First-principles data

Ca₂Ag₉Zn₃ (space group No. 21) by r²SCAN -> mean Bader basin volume (Ca) 13.8 Å³, mean Bader basin volume (Ag) 20.9 Å³, mean Bader basin volume (Zn) 15.1 Å³